CuAuSn (I4/mmm, #139), (001) surface plane / r²SCAN / workfunction: 4.61 eV
HfMnFe4 (F-43m), (100) surface / r²SCAN / workfunction: 4.18 eV
Ni4AlGe3 (Cm), (010) surface, no spin / r²SCAN / workfunction: 4.73 eV
TiTa5C3 (C2/m), (010) surface / r²SCAN / workfunction: 3.84 eV
Y3Co8Sn4 (P63mc), (10-10) surface / r²SCAN / workfunction: 2.99 eV
MnRh₄Sn₆ (I-42m, #121), (110) surface plane / r²SCAN / workfunction: 4.40 eV
HfVTc (Imma, #74), (001) surface plane / r²SCAN / workfunction: 3.80 eV
NaCr₂S₄ (P2/m, #10), (11-2) surface plane / r²SCAN / workfunction: 5.18 eV
Ca₇Ge₃N₂ (I4/mmm, #139), (001) surface plane / r²SCAN / workfunction: 3.33 eV
C36 NbZn₂ (P6₃/mmc, #194), (11-22) surface plane / r²SCAN / workfunction: 4.24 eV
Sc₅O₇ (C2/m, #12), (101) surface plane / r²SCAN / workfunction: 2.69 eV
Sc6SbSe5 (C2/m), (10-1) surface / r²SCAN / workfunction: 3.26 eV